First-principles data

compound, symmetry, method, result
HfTiSb, P4/nmm, DFT-r2SCAN, dNN(Ti–Ti) 2.77 angstrom; first-neighbor distance r(Ti–Sb) 2.81 angstrom; first-neighbor distance r(Hf–Sb) 2.91 angstrom
Ba₂NiRhBi₄, #38, r²SCAN+rVV10, first-neighbor distance r(Ni–Bi) 2.57 angstrom; first-neighbor distance r(Rh–Bi) 2.66 angstrom; first-neighbor distance r(Ba–Bi) 3.62 angstrom